r²SCAN predicts that Zn6PtCa2 (P-3m1) has a shortest Zn–Zn distance of 2.59 angstrom, a shortest Pt–Zn bond length of 2.62 angstrom and a shortest Ca–Zn bond length of 3.04 angstrom.
r²SCAN gives Ga2Pd2LaCa (P-3m1) a shortest Pd–Ga bond length of 2.56 angstrom, a shortest Ca–Ga bond length of 3.15 angstrom and a shortest La–Pd bond length of 3.25 angstrom.
r2SCAN+rVV10 predicts that ScCeNa2Se4 (P2/m) has a shortest Sc–Se bond length of 2.75 angstrom, a shortest Ce–Se bond length of 2.93 angstrom and a shortest Na–Se bond length of 2.93 angstrom.
r²SCAN gives Al4CoBaSi2 (P4/mmm) a shortest Co–Al bond length of 2.47 angstrom, a shortest Si–Si distance of 2.50 angstrom and a shortest Ba–Si bond length of 3.23 angstrom.
r2SCAN+rVV10 gives MnBi3Se6 (R3) a shortest Mn–Se bond length of 2.59 angstrom and a shortest Bi–Se bond length of 2.82 angstrom.
r2SCAN+rVV10 predicts that C2H6Cl3O2Ta (P-1) has a shortest H–C bond length of 1.09 angstrom, a shortest C–O bond length of 1.41 angstrom, a shortest Ta–O bond length of 1.82 angstrom and a shortest Ta–Cl bond length of 2.33 angstrom.
r2SCAN+U gives PuGaNa2Br6 (R3) a shortest Pu–Br bond length of 2.88 angstrom, a shortest Na–Br bond length of 2.94 angstrom and a shortest Ga–Br bond length of 3.05 angstrom.
r²SCAN gives MnCo4 (I4/m) a shortest Co–Co distance of 2.41 angstrom and a shortest Mn–Co bond length of 2.51 angstrom.
r²SCAN predicts that Zn3Mg6Ba (P2_1/m) has a shortest Mg–Zn bond length of 2.73 angstrom, a shortest Zn–Zn distance of 2.73 angstrom and a shortest Ba–Zn bond length of 3.24 angstrom.
r2SCAN+U predicts that K4CoP2O8 (C2/m) has a shortest P–O bond length of 1.54 angstrom, a shortest Co–O bond length of 2.12 angstrom and a shortest K–O bond length of 2.59 angstrom.
r²SCAN predicts that MoTi4N4 (I4/m) has a shortest Ti–N bond length of 2.07 angstrom and a shortest Mo–N bond length of 2.14 angstrom.
r2SCAN+rVV10 predicts that Zn2HgCs2Br6 (P-1) has a shortest Zn–Br bond length of 2.36 angstrom, a shortest Cs–Br bond length of 3.58 angstrom and a shortest Hg–Zn bond length of 3.58 angstrom.
r²SCAN predicts that Sc3Mg2In3 (Immm) has a shortest Mg–In bond length of 3.02 angstrom, a shortest Sc–In bond length of 3.08 angstrom and a shortest Sc–Sc distance of 3.13 angstrom.
r2SCAN+rVV10 gives PdNi2Cs2S4 (Fmmm) a shortest Ni–S bond length of 2.21 angstrom, a shortest Pd–S bond length of 2.35 angstrom and a shortest Cs–S bond length of 3.49 angstrom.
r2SCAN+U gives NpRhO4 (I4_1md) a shortest Rh–O bond length of 2.01 angstrom and a shortest Np–O bond length of 2.10 angstrom.
r²SCAN gives Ga3PtRu2 (Cmmm) a shortest Ru–Ga bond length of 2.57 angstrom and a shortest Pt–Ga bond length of 2.61 angstrom.